Simulation summary

Ca₂PO₃N (Pnma), (010) surface plane
functional: DD-RSH-CAM, as a correction to r2SCAN
remark: about 1.6 eV less on a face of like energy
electron affinity (EA) from the DD-RSH-CAM hybrid functional: 0.02 eV
IP (DD-RSH-CAM, most stable surface): 6.83 eV

Hg₃TeI₄ (Cc), (132) surface plane
functional: DD-RSH-CAM, as a correction to r2SCAN+rVV10
electron affinity (EA) from the DD-RSH-CAM hybrid functional: 4.10 eV
IP (DD-RSH-CAM, most stable surface): 6.86 eV